Formula  Symmetry  Case  Functional  Remark  Result
orthorhombic copper monosulfide  Cmcm  valence-band holes  HSE06 + SOC  -  maximum S²σ/τ at room temperature 0.69 ×10¹⁰ W/(m K² s); maximum S²σ/τ at 600 K 2.9 ×10¹⁰ W/(m K² s); maximum S²σ/τ at 900 K 7.2 ×10¹⁰ W/(m K² s)
Al2La6SiS14  P3  free carriers (electrons)  r²SCAN + SOC  -  maximum S²σ/τ at room temperature 6.5 ×10¹⁰ W/(m K² s); maximum S²σ/τ at 600 K 12 ×10¹⁰ W/(m K² s); maximum S²σ/τ at 900 K 14 ×10¹⁰ W/(m K² s)
1T-HfS2  P-3m1  electrons  r²SCAN + SOC  The undoped crystal's own electrons and holes change the coefficient by 10 μV/K or more up to 10¹⁸ per cm³ at 900 K, and the second set's often at heavier doping and lower temperature too. Those values hang on the gap, and on giving electrons and holes the same relaxation time. r2SCAN usually makes a gap too narrow. HSE06 gives these bands a gap of 1.84 eV  maximum S²σ/τ at room temperature 29 ×10¹⁰ W/(m K² s); maximum S²σ/τ at 600 K 76 ×10¹⁰ W/(m K² s); maximum S²σ/τ at 900 K 120 ×10¹⁰ W/(m K² s)
tungsten sulfoselenide  P-3m1  free carriers (electrons)  r²SCAN + SOC  The undoped crystal's own electrons and holes change the coefficient by 10 μV/K or more up to 10¹⁸ per cm³ at 900 K, and the second set's often at heavier doping and lower temperature too. Those values hang on the gap, and on giving electrons and holes the same relaxation time. r2SCAN usually makes a gap too narrow. HSE06 gives these bands a gap of 1.33 eV  maximum S²σ/τ at room temperature 18 ×10¹⁰ W/(m K² s); maximum S²σ/τ at 600 K 53 ×10¹⁰ W/(m K² s); maximum S²σ/τ at 900 K 85 ×10¹⁰ W/(m K² s)
LaTa3O9  C2/m  electrons  HSE06 + SOC  -  maximum S²σ/τ at room temperature 9.3 ×10¹⁰ W/(m K² s); maximum S²σ/τ at 600 K 24 ×10¹⁰ W/(m K² s); maximum S²σ/τ at 900 K 37 ×10¹⁰ W/(m K² s)
GeAsSe  C2/m  free carriers (electrons)  r²SCAN + SOC  The undoped crystal's own electrons and holes change the coefficient by 10 μV/K or more up to 10¹⁸ per cm³ at 600 K and up to 10¹⁹ at 900 K, and the second set's often at heavier doping and lower temperature too. Those values hang on the gap, and on giving electrons and holes the same relaxation time. r2SCAN usually makes a gap too narrow. HSE06 gives these bands a gap of 1.06 eV  maximum S²σ/τ at room temperature 19 ×10¹⁰ W/(m K² s); maximum S²σ/τ at 600 K 47 ×10¹⁰ W/(m K² s); maximum S²σ/τ at 900 K 75 ×10¹⁰ W/(m K² s)
InAuS  P21/c  free carriers (electrons)  r²SCAN + SOC  The undoped crystal's own electrons and holes change the coefficient by 10 μV/K or more up to 10¹⁸ per cm³ at 900 K, and the second set's often at heavier doping and lower temperature too. Those values hang on the gap, and on giving electrons and holes the same relaxation time. r2SCAN usually makes a gap too narrow. HSE06 gives these bands a gap of 1.37 eV  maximum S²σ/τ at room temperature 16 ×10¹⁰ W/(m K² s); maximum S²σ/τ at 600 K 39 ×10¹⁰ W/(m K² s); maximum S²σ/τ at 900 K 68 ×10¹⁰ W/(m K² s)
Ag2SnTeS2  Imm2  electrons  HSE06 + SOC  -  peak relaxation-time-normalized power factor at room temperature with S at least 100 μV K⁻¹ in absolute value 1.4 ×10¹⁰ W/(m K² s); peak relaxation-time-normalized power factor at 600 K with S at least 100 μV K⁻¹ in absolute value 4.5 ×10¹⁰ W/(m K² s)
In2Te2S  C2/m  free carriers (electrons)  r²SCAN + SOC  -  maximum S²σ/τ at room temperature 7.5 ×10¹⁰ W/(m K² s); maximum S²σ/τ at 600 K 24 ×10¹⁰ W/(m K² s); maximum S²σ/τ at 900 K 43 ×10¹⁰ W/(m K² s)
Sc2CaSe4  P2/m  free carriers (electrons)  r²SCAN + SOC  The undoped crystal's own electrons and holes change the coefficient by 10 μV/K or more up to 10¹⁸ per cm³ at 900 K, and the second set's often at heavier doping and lower temperature too. Those values hang on the gap, and on giving electrons and holes the same relaxation time. r2SCAN usually makes a gap too narrow. HSE06 gives these bands a gap of 1.42 eV  peak relaxation-time-normalized power factor at room temperature with S at least 100 μV K⁻¹ in absolute value 7.3 ×10¹⁰ W/(m K² s)
GaHg2CuTe4  I-42m  free carriers (electrons)  r²SCAN + SOC  The undoped crystal's own electrons and holes change the coefficient by 10 μV/K or more up to 10¹⁸ per cm³ at 300 K, up to 10¹⁸ at 600 K and up to 10¹⁹ at 900 K, and the second set's often at heavier doping and lower temperature too. Those values hang on the gap, and on giving electrons and holes the same relaxation time. r2SCAN usually makes a gap too narrow  maximum S²σ/τ at room temperature 0.62 ×10¹⁰ W/(m K² s); maximum S²σ/τ at 600 K 3.9 ×10¹⁰ W/(m K² s); maximum S²σ/τ at 900 K 12 ×10¹⁰ W/(m K² s)
AlScBi2O6  P21/c  valence-band holes  HSE06 + SOC  -  maximum S²σ/τ at room temperature 11 ×10¹⁰ W/(m K² s); maximum S²σ/τ at 600 K 29 ×10¹⁰ W/(m K² s); maximum S²σ/τ at 900 K 42 ×10¹⁰ W/(m K² s)
Sr3MgSb2O9  P-3m1  holes  r²SCAN + SOC  -  maximum S²σ/τ at room temperature 30 ×10¹⁰ W/(m K² s); maximum S²σ/τ at 600 K 54 ×10¹⁰ W/(m K² s); maximum S²σ/τ at 900 K 67 ×10¹⁰ W/(m K² s)
MgCa2Li4Si2N6  C2/m  free carriers (electrons)  HSE06 + SOC  -  peak relaxation-time-normalized power factor at room temperature with S at least 100 μV K⁻¹ in absolute value 6.5 ×10¹⁰ W/(m K² s)
wurtz-stannite SnCdAg2S4  -  valence-band holes  HSE06 + SOC  -  peak relaxation-time-normalized power factor at room temperature with S at least 100 μV K⁻¹ in absolute value 4.9 ×10¹⁰ W/(m K² s)
cobalt diarsenide  P21/c  valence-band holes  HSE06 + SOC  -  maximum S²σ/τ at room temperature 12 ×10¹⁰ W/(m K² s); maximum S²σ/τ at 600 K 40 ×10¹⁰ W/(m K² s); maximum S²σ/τ at 900 K 71 ×10¹⁰ W/(m K² s)